Calculated properties

DFT (r2SCAN) run on Sb interstitial in a-Ta4N, inserted into the largest voids, then relaxed, average over sites (remark: a learned potential made the glass) finished: Bader partial charge of antimony at rest, not at the saddle point = -1.08 e, QTAIM atomic volume of Sb at the equilibrium position = 22.2 Å³, magnetic moment on Sb at its relaxed site = 0 μB, nearest-neighbour distance from Sb at its equilibrium position = 2.68 Å
DFT (r2SCAN) run on Sb interstitial in a-Ru50Ta50, inserted into the largest voids, then relaxed, average over sites (remark: a learned potential made the glass) finished: Bader partial charge of antimony at rest, not at the saddle point = -0.26 e, QTAIM atomic volume of Sb at the equilibrium position = 19.6 Å³, magnetic moment on Sb at its relaxed site = 0 μB, nearest-neighbour distance from Sb at its equilibrium position = 2.63 Å
DFT (r2SCAN) run on Sb interstitial in a-Ni50Ta50, inserted into the largest voids, then relaxed, average over sites (remark: a learned potential made the glass) finished: Q_B(Sb) at the TS of the lowest-E_a hop = -0.51 e, atoms-in-molecules (AIM) volume of Sb at the saddle of the easiest diffusion jump = 20.9 Å³, local magnetic moment of Sb at the transition state of the lowest-barrier jump = 0 μB, d_NN(Sb) at the saddle point of the lowest-barrier hop = 2.39 Å
DFT (r2SCAN) run on TiTaN2 in I41/amd, tetragonal, substitutional Sb on the Ti site, ordered alloy finished: q_Bader(Sb) = 2.16 e, magnetic moment on the Sb atom = 0 μB, relaxation volume ΔV_rel = 9.8 Å³, shortest Sb-N interatomic distance = 2.16 Å
DFT (r2SCAN) run on TiAl3 (titanium trialuminide) in I4/mmm, tetragonal, substitutional Sb on the Ti site finished: q_Bader(Sb) = -1.18 e, magnetic moment on the Sb atom = 0 μB, relaxation volume ΔV_rel = 13.1 Å³, shortest Sb-Al interatomic distance = 2.81 Å
r²SCAN on r²SCAN+rVV10 geometries run on (101)-oriented α-cristobalite SiO2 with a single-silanol surface concentration of 4.9 × 10¹⁴ cm⁻², Sb atom (in C2H7NOSb; bonded to O and N, and to O of the surface) of the adsorbed product of the step O-Sb(NMe2)2* + H2O → O-Sb(NMe2)(OH)* + HNMe2 (earlier: Sb(NMe2)3 binds at O-H and loses NMe2 as HNMe2), surface coverage 0.61 nm⁻² (remark: the product may have lower forms) finished: Bader atomic charge q(Sb) in the electronic ground state = 1.82 e
DFT (r2SCAN) run on zinc-blende gallium(III) antimonide, substitutional Cu on the Ga site, q = -2 finished: ⟨q_Bader⟩ over 4 Sb atoms at 2.5 Å from the defect centre = -0.23 e, ⟨q_Bader⟩ over 12 Ga atoms at 4.3 Å from the defect centre = 0.30 e
DFT (r2SCAN) run on Ta4N3 in I4/mmm, tetragonal, substitutional Sb on the Ta site, defect rock-salt structure with ordered vacancies, lowest of the crystallographically distinct sites finished: q_Bader(Sb) = -0.26 e, magnetic moment on the Sb atom = 0 μB, relaxation volume ΔV_rel = 10.6 Å³, shortest Sb-Ta interatomic distance = 2.62 Å, shortest Sb-N interatomic distance = 2.64 Å